First-principles data

tetragonal CoSi<sub>2</sub> [No. 140] was studied in DFT (PBEsol), where its near-Fermi-level density of states (DOS, window half-width ≈ 0.4 eV) equals 0.359 states/eV per atom.

orthorhombic ZrNbMo<sub>2</sub>Si<sub>2</sub> [No. 31] was studied in r2SCAN meta-GGA, where its near-Fermi-level density of states (DOS, window half-width ≈ 0.4 eV) equals 0.560 states/eV per atom.

orthorhombic Hf<sub>2</sub>ZnN [No. 63] was studied in SG4, where its near-Fermi-level density of states (DOS, window half-width ≈ 0.4 eV) equals 0.397 states/eV per atom.

rock-salt HfN [Fm-3m] was studied in AM05, where its near-Fermi-level density of states (DOS, window half-width ≈ 0.4 eV) equals 0.302 states/eV per atom.

orthorhombic LiMgIr<sub>4</sub>Sn<sub>4</sub> [No. 25] (superlattice, 1/1 stacking) was studied in revTPSS, where its near-Fermi-level density of states (DOS, window half-width ≈ 0.4 eV) equals 0.412 states/eV per atom.

hexagonal ScInTe<sub>2</sub> [No. 187] (superlattice, 2/2 stacking) was studied in DFT (PBEsol), where its near-Fermi-level density of states (DOS, window half-width ≈ 0.4 eV) equals 0.386 states/eV per atom.

Within r2SCAN meta-GGA, TiAlB4 [P6/mmm] (1 + 1 superlattice) is found to have a near-Fermi-level density of states (DOS, window half-width ≈ 0.4 eV) of 0.229 states/eV per atom.

cubic Co<sub>8</sub>N [No. 225] was studied in SOGGA, where its near-Fermi-level density of states (DOS, window half-width ≈ 0.4 eV) equals 1.087 states/eV per atom, its spin polarisation in the vicinity of the Fermi level equals -50.84 % and its maximum local spin moment equals 1.889 μB.

hexagonal Nb<sub>2</sub>Ta<sub>2</sub>AlGa [No. 187] (superlattice, 1/1 stacking) was studied in vdW-DF-cx, where its near-Fermi-level density of states (DOS, window half-width ≈ 0.4 eV) equals 0.734 states/eV per atom.

Within AM05, tetragonal TaIrRhZn [No. 119] is found to have a near-Fermi-level density of states (DOS, window half-width ≈ 0.4 eV) of 0.305 states/eV per atom.

CuAgAs2S2 [Pmc21] (1 + 1 superlattice) was studied in DFT (PBEsol), where its near-Fermi-level density of states (DOS, window half-width ≈ 0.4 eV) equals 0.115 states/eV per atom.

VWB2 [Imm2] was studied in DFT-LDA, where its near-Fermi-level density of states (DOS, window half-width ≈ 0.4 eV) equals 0.517 states/eV per atom.

Within DFT (PBEsol), hcp Y [P63/mmc] is found to have a near-Fermi-level density of states (DOS, window half-width ≈ 0.4 eV) of 1.663 states/eV per atom.

Pt4Ag2InGa [P4/mmm] (1 + 1 superlattice) was studied in SCAN, where its near-Fermi-level density of states (DOS, window half-width ≈ 0.4 eV) equals 0.257 states/eV per atom.

Within MS-PBEl, MnSnNi6 [P4/mmm] (2 + 2 superlattice) is found to have a near-Fermi-level density of states (DOS, window half-width ≈ 0.4 eV) of 0.651 states/eV per atom, a spin polarisation in the vicinity of the Fermi level of -11.57 % and a maximum local spin moment of 3.501 μB.

hexagonal UCuSn [No. 194] was studied in rVV10, where its near-Fermi-level density of states (DOS, window half-width ≈ 0.4 eV) equals 1.310 states/eV per atom, its spin polarisation in the vicinity of the Fermi level equals 37.55 % and its maximum local spin moment equals 2.127 μB.

rhombohedral Hf<sub>2</sub>GaC [No. 166] was studied in rMS-RPBEl, where its near-Fermi-level density of states (DOS, window half-width ≈ 0.4 eV) equals 0.290 states/eV per atom.

Within DFT-LDA, tetragonal Zr<sub>4</sub>NiCo [No. 97] is found to have a near-Fermi-level density of states (DOS, window half-width ≈ 0.4 eV) of 1.218 states/eV per atom.

rhombohedral ScZrP<sub>2</sub> [No. 166] was studied in HSEsol, where its near-Fermi-level density of states (DOS, window half-width ≈ 0.4 eV) equals 0.307 states/eV per atom.

trigonal TiNbC [No. 164] (superlattice, 2/2 stacking) was studied in DFT (PBEsol), where its near-Fermi-level density of states (DOS, window half-width ≈ 0.4 eV) equals 0.784 states/eV per atom.

Within r2SCAN+D3(BJ), monoclinic Zr<sub>2</sub>MoWSe<sub>8</sub> [No. 6] (superlattice, 1/1 stacking) is found to have a near-Fermi-level density of states (DOS, window half-width ≈ 0.4 eV) of 0.496 states/eV per atom.

CsKTl2Pb2 [P4mm] was studied in AM05, where its near-Fermi-level density of states (DOS, window half-width ≈ 0.4 eV) equals 0.403 states/eV per atom.

Within DFT (PBEsol), orthorhombic Ni<sub>2</sub>BiSb [No. 38] is found to have a near-Fermi-level density of states (DOS, window half-width ≈ 0.4 eV) of 0.571 states/eV per atom.

orthorhombic SrAuSn<sub>2</sub> [No. 63] was studied in DFT (PBEsol), where its near-Fermi-level density of states (DOS, window half-width ≈ 0.4 eV) equals 0.343 states/eV per atom.

orthorhombic Nb<sub>2</sub>B<sub>3</sub> [No. 63] was studied in r2SCAN meta-GGA, where its near-Fermi-level density of states (DOS, window half-width ≈ 0.4 eV) equals 0.265 states/eV per atom.

MnNiSi [Pnma] was studied in DFT (PBEsol), where its near-Fermi-level density of states (DOS, window half-width ≈ 0.4 eV) equals 0.504 states/eV per atom, its spin polarisation in the vicinity of the Fermi level equals -42.79 % and its maximum local spin moment equals 2.593 μB.

orthorhombic LaAuCuGaSn [No. 28] (superlattice, 2/2 stacking) was studied in r2SCAN meta-GGA (remark: doubtful), where its near-Fermi-level density of states (DOS, window half-width ≈ 0.4 eV) equals 0.396 states/eV per atom.

orthorhombic Zr<sub>2</sub>Al<sub>3</sub> [No. 43] was studied in HSE06 hybrid DFT, where its near-Fermi-level density of states (DOS, window half-width ≈ 0.4 eV) equals 0.409 states/eV per atom.

Within r2SCAN+SOC, orthorhombic Ti<sub>6</sub>WIr<sub>5</sub> [No. 65] is found to have a near-Fermi-level density of states (DOS, window half-width ≈ 0.4 eV) of 0.816 states/eV per atom.

orthorhombic PdAg<sub>2</sub>Au<sub>2</sub> [No. 47] (superlattice, 1/1 stacking) was studied in HSE06 hybrid DFT, where its near-Fermi-level density of states (DOS, window half-width ≈ 0.4 eV) equals 0.256 states/eV per atom.

Within r2SCAN meta-GGA, UNi4Sn [F-43m] is found to have a near-Fermi-level density of states (DOS, window half-width ≈ 0.4 eV) of 1.758 states/eV per atom.

monoclinic Sc<sub>4</sub>Mn<sub>2</sub>Fe<sub>2</sub>Si<sub>3</sub>Ge [No. 6] (superlattice, 2/2 stacking) was studied in BEEF-vdW, where its near-Fermi-level density of states (DOS, window half-width ≈ 0.4 eV) equals 0.926 states/eV per atom, its spin polarisation in the vicinity of the Fermi level equals -12.83 % and its maximum local spin moment equals 2.634 μB.